RuCl2(CO)2 + CH3CH2I → Ru(C2H5)Cl2I(CO)2 (gas phase, oxidative addition)
functional: CCSD(T)//ωB97X-D3(BJ)
remark: the same calculation in ωB97M-V missed its lab check on activation energies; backside and radical paths weren't searched; its basis overbinds saddles with such heavy atoms, so the barrier is probably too low
activation enthalpy at 298 K relative to the separated reactants on the singlet surface: 12.3 kJ/mol

the gas-phase abstraction Sc(Me-amd)Cp2 + H → Sc(CH3NC(CH2)NCH3)Cp2 + H2, Me-amd: N,N'-dimethylacetamidinate
functional: r2SCAN-D4//ωB97X-D3(BJ)
remark: the same calculation in ωB97M-V missed its lab check on activation energies
enthalpic barrier at 298 K from infinitely separated reactants along the doublet reaction path: -1.2 kJ/mol

the gas-phase protolysis Nb(N(CH3)2)5 + N2H4 → Nb(N(CH3)2)4(NH2NH) + HN(CH3)2
functional: r2SCAN-D4//ωB97X-D3(BJ)
remark: the same calculation in ωB97M-V missed its lab check on activation energies
activation enthalpy at 298 K relative to the separated reactants on the singlet surface: 21.4 kJ/mol

AlH(CH3)2 + (CH3)2NNH2 → Al(CH3N(CH3)NH)(CH3)2 + H2 (protonolysis, gas phase)
functional: PW6B95-D3(BJ)//ωB97X-D3(BJ)
remark: the same calculation in ωB97M-V missed its lab check on activation energies
activation enthalpy at 298 K relative to the separated reactants on the singlet surface: -4.5 kJ/mol

the gas-phase protolysis SiH2ClN(CH3)2 + HCl → SiHCl2N(CH3)2 + H2
functional: ωB97M-V//ωB97X-D3(BJ)
remark: this method missed its lab check on activation energies
activation enthalpy at 298 K relative to the separated reactants on the singlet surface: 127.0 kJ/mol

gas-phase protolysis Ru(C2H5)Cp(CO)2 + CH3CH2OH → Ru(CH3CH2O)Cp(CO)2 + C2H6
functional: PBE0-D3(BJ)//ωB97X-D3(BJ)
remark: the same calculation in ωB97M-V missed its lab check on activation energies
activation enthalpy at 298 K relative to the separated reactants on the singlet surface: 195.3 kJ/mol

homogeneous gas-phase protolytic reaction between W(CH$_{3}$)$_{6}$ and CH$_{3}$OH producing W(CH$_{3}$O)(CH$_{3}$)$_{5}$ and CH$_{4}$
functional: PBE0-D3(BJ)//ωB97X-D3(BJ)
remark: the same calculation in ωB97M-V missed its lab check on activation energies
activation enthalpy at 298 K relative to the separated reactants on the singlet surface: 40.9 kJ/mol

O-atom transfer IrCl(CO)$_{2}$(g) + N$_{2}$O(g) → IrOCl(CO)$_{2}$(g) + N$_{2}$(g)
functional: PW6B95-D3(BJ)//ωB97X-D3(BJ)
remark: the same calculation in ωB97M-V missed its lab check on activation energies; strong spin-orbit coupling is left out; a far lower saddle may exist
H(TS) − H(separated reactants) at 298 K on the triplet (S = 1) surface: 193.8 kJ/mol

gas-phase ligand transfer SiH$_{2}$I$_{2}$ + Si(CH$_{3}$)$_{3}$N(CH$_{3}$)$_{2}$ → SiHI$_{2}$N(CH$_{3}$)$_{2}$ + SiH(CH$_{3}$)$_{3}$
functional: ωB97M-V//ωB97X-D3(BJ)
remark: not checked against measurements
activation enthalpy at 298 K relative to the separated reactants on the singlet surface: 90.5 kJ/mol

gas-phase abstraction by OH from Co(tmeda)Cl$_{2}$, giving Co(CH$_{3}$N(CH$_{3}$)CH$_{2}$CHN(CH$_{3}$)CH$_{3}$)Cl$_{2}$ and H$_{2}$O, tmeda: tetramethylethylenediamine
functional: r2SCAN-D4//ωB97X-D3(BJ)
remark: the same calculation in ωB97M-V missed its lab check on activation energies; spin-contaminated; part of the path wasn't followed, so the barrier may be higher; a far lower saddle may exist
H(TS) − H(separated reactants) at 298 K on the triplet (S = 1) surface: -26.3 kJ/mol

reaction of W(OH)Cl5 with H2O to form W(OH)2Cl4 and HCl in the gas phase
functional: r2SCAN-D4//ωB97X-D3(BJ)
remark: the same calculation in ωB97M-V missed its lab check on activation energies
activation enthalpy at 298 K relative to the separated reactants on the singlet surface: 54.2 kJ/mol

homogeneous gas-phase silylation step BBr$_{3}$ + Si$_{2}$Cl$_{6}$ → BBr$_{2}$SiCl$_{3}$ + SiBrCl$_{3}$
functional: ωB97M-V//ωB97X-D3(BJ)
remark: not checked against measurements
activation enthalpy at 298 K relative to the separated reactants on the singlet surface: 231.5 kJ/mol

gas-phase formation of CrH(O)$_{2}$Cl and SiHCl$_{3}$ from CrO$_{2}$Cl$_{2}$ and SiH$_{2}$Cl$_{2}$ via ligand exchange
functional: ωB97M-V//ωB97X-D3(BJ)
remark: not checked against measurements
activation enthalpy at 298 K relative to the separated reactants on the singlet surface: 101.8 kJ/mol

vapor-phase conversion of Al(CH$_{3}$)$_{2}$Cl and CF$_{3}$ into Al(CH$_{2}$)(CH$_{3}$)Cl and CHF$_{3}$ by an abstraction mechanism
functional: r2SCAN-D4//ωB97X-D3(BJ)
remark: the same calculation in ωB97M-V missed its lab check on activation energies
enthalpic barrier at 298 K from infinitely separated reactants along the doublet reaction path: 18.0 kJ/mol

gas-phase abstraction Ir(acac)3 + CH3 → Ir(CH3C(O)CHC(CH2)O)(acac)2 + CH4, acac: acetylacetonate
functional: ωB97M-V//ωB97X-D3(BJ)
remark: this method missed its lab check on activation energies
enthalpic barrier at 298 K from infinitely separated reactants along the doublet reaction path: 37.8 kJ/mol

homogeneous gas-phase protolytic reaction between BBr$_{2}$Cl and HCl producing BBrCl$_{2}$ and HBr
functional: PW6B95-D3(BJ)//ωB97X-D3(BJ)
remark: the same calculation in ωB97M-V missed its lab check on activation energies
activation enthalpy at 298 K relative to the separated reactants on the singlet surface: 79.6 kJ/mol